Simulation summary

Formula & Space group & Theory & Result \\
\hline
Y2RhCu & P21/m & DFT (r2SCAN) & elastic modulus c46 5.3 GPa \\
CsWH2Cl8 & P-1 & r2SCAN+U+rVV10 & electron effective mass along b 2.3 m0; effective electron mass at 14° to the c direction 20 m0 \\
Ti5CuIn4 & P4/mmm & DFT (r2SCAN) & calculated density 6.99 g/cc \\
Ni5SiSb & P4/mmm & DFT (r2SCAN) & real part of the dielectric constant at a wavelength of 633 nm -7.2; imaginary dielectric function ε_2(633 nm) 17 \\